Computed values

At the r2SCAN meta-GGA level, Hf4TlC2Bi3 (space group R-3m) shows a computed band gap of 0.00 eV.
At the DD-RSH-CAM with spin-orbit coupling level, K6Li4Ba5Mg5H30 (space group P1, No. 1) shows a computed band gap of 4.76 eV.
At the HSE06 hybrid DFT level, Co2Cr3O12 (space group Pbcn, No. 60) shows a computed band gap of 2.78 eV.
According to HSE06 hybrid DFT, GaVI2Cl (space group Cmcm, No. 63) has a computed band gap of 2.74 eV.
According to HSE06 hybrid DFT, SrPdSe (space group Cmcm, No. 63) has a computed band gap of 0.89 eV.
According to HSE06 hybrid DFT, CaBi4O9 (space group P2/c, No. 13) has a computed band gap of 2.16 eV.
According to HSE06 hybrid DFT, Ba5Hf3C2O10 (space group Pmma, No. 51) has a computed band gap of 3.70 eV.
According to DD-RSH-CAM with spin-orbit coupling, Ag2MgSiSe4 (space group I-4, No. 82) has a computed band gap of 2.76 eV.